According to PET-MAD-S 1.6+D3(BJ) (machine-learned potential), ZrSn₃S₈ (zirconium tin sulfide) in P3̄m1 has a bulk modulus of 38 GPa.